compound  space group  theory  ΔE<sub>f</sub> [eV per atom]
Rh<sub>2</sub>PdGe<sub>2</sub>  P4/mbm, #127  r2SCAN meta-GGA  -0.45
Zn2V4O9  P-1  r²SCAN+U  -2.25
SrIn<sub>2</sub>Sn  P2<sub>1</sub>/m, #11  r2SCAN meta-GGA  -0.41
FeCo<sub>7</sub>Ni<sub>2</sub>  P-1, #2  r2SCAN meta-GGA  0.00